Simulation summary

We ran DFT-PBE on a neutral nitrogen vacancy (V_{N}) (site 1 of 6) in InGa5N6 (P3m1) (periodic cell with 36 atoms) and found that its mean outward shift of the defect site's first shell of neighbours is -0.014 Å and its largest shift of a host atom is 0.108 Å. We ran DFT-PBE on HfNbN2 (P-6m2) and found that its lattice constant a is 3.053 Å, its lattice constant c is 5.561 Å, its density is 11.08 g/cm³, its mean distance to the nearest neighbour is 2.233 Å and its shortest distance between two atoms is 2.221 Å. When a vanadium-on-zirconium substitution in ZrWS4 (P-6m2) (1 out of 4) is calculated with PBE+D3(BJ), the lattice constant a is 3.286 Å, the lattice constant c is 12.01 Å, the mean distance from the doped site to its 6 nearest neighbours is 2.375 Å and the change in volume per atom is -3.158 %. When Ge4BiSb3Te10 (Pm) is calculated with DFT-r2SCAN, the formation energy is -0.07 eV/atom. When the (100) facet of permingeatite (Cu3SbSe4) (5.6 Å thick layer) is calculated with WC, the work function is 5.15 eV. When the (110) ZrGeTe4 surface (Cmc21) (11.5 Å thick layer) is calculated with HSE06@PBE, the ionization energy is 4.99 eV. We ran DFT-r2SCAN on the (11-20) WC-type niobium nitride surface (P-6m2) (8.8 Å thick layer) and found that its density of states within about 0.2 eV of the Fermi level is 0.519 states/eV per atom. We ran DFT-r2SCAN on the (010) InAlN2 surface (Cm) (5.0 Å thick layer) and found that its ionization energy is 5.32 eV. We ran DFT-r2SCAN on the (001) PtCu2Al2 surface (C2/m) (4.5 Å thick layer) and found that its surface energy is 1.72 J/m2. When the (001) m-hafnium oxide surface (10.6 Å thick layer) is calculated with SevenNet-l3i5 (machine-learned potential), the surface energy is 1.32 J/m2. When a free-standing 2D crystal of Al3GaTe2Se2 is calculated with PET-OMAD-S (machine-learned potential), the formation energy is -0.43 eV/atom. We ran PBEsol+D3(BJ) on the (11-20) surface of Cd4HgS5 (R3m) (8.3 Å film) and found that its electron affinity is 4.18 eV.